Computed values

## polar orthorhombic (Pca21) Hf0.25Zr0.75O2 with uncompensated vacancies on 1.56% of the O sites, stress-free, one quasi-random Zr24Hf8O63 cell
DFT-PBEsol results
remark: not checked against measurements
mean strain-clamped static permittivity, electronic plus ionic: 25.3
average ion-clamped dielectric constant ε_∞: 5.68
static relative permittivity ε_r along the long axis a at constant strain: 22.2
clamped static relative permittivity along b: 27.6
ε_33^S (static, polar axis c): 26.0

## Hf-doped rutile TiO2 (1 Hf replacing Ti in 8 formula units), (001) film at -2% biaxial strain, space group C2/m, the ideal rutile cell's axes a ≤ b, single domain at 0 K and fixed strain
r2SCAN+rVV10 with PBEsol's Born charges and ε∞ results
remark: this method missed its lab check; undoped rutile TiO2 comes out much too soft
mean zero-frequency dielectric permittivity ε(0): 209
static out-of-plane permittivity: 291
static dielectric constant ε_0 in the a direction: 169
zero-frequency dielectric constant for E ∥ b: 169
static relative permittivity along the c axis: 291

## Hf0.5Zr0.5O2:Ti (6.25 cat%) in the monoclinic P21/c phase, clamped to the polar phase's (111) plane at +2% biaxial strain, in its own lowest orientation, one quasi-random Hf15Zr15Ti2O64 cell
r2SCAN+rVV10 results
remark: not checked against measurements
mean strain-clamped static permittivity, electronic plus ionic: 21.3
static permittivity normal to the film at fixed strain, with its long axis at about 55° to the film's normal, its twofold axis at about 55° to the film's normal and the normal within its obtuse angle: 22.2
average ion-clamped dielectric constant ε_∞: 5.00
minimum principal static dielectric constant (clamped, constant strain): 17.3
intermediate principal low-frequency dielectric constant at constant strain, ionic plus electronic: 22.8
highest principal static k value at fixed strain: 23.7

## P21/c-phase ZrO2 with 6.25% of cation sites Gd, 3.12% of cation sites Ge and 1.56% of O sites vacant to compensate charge, stress-free, one quasi-random Zr29Gd2GeO63 cell
DFT-HSE06 results
mean strain-clamped static permittivity, electronic plus ionic: 19.4
minimum principal static dielectric constant (clamped, constant strain): 16.6
intermediate principal low-frequency dielectric constant at constant strain, ionic plus electronic: 19.9
highest principal static k value at fixed strain: 21.5